Computed values

Q: What does optB88-vdW give for CrNiAuPd in Pmmm (remark: doubtful: it includes the strain energy of another functional's geometry)?
A: The ΔE_mix vs. P4/mmm CrAu2Pd and P4/mmm CrNi2Pd is 36.69 meV/atom.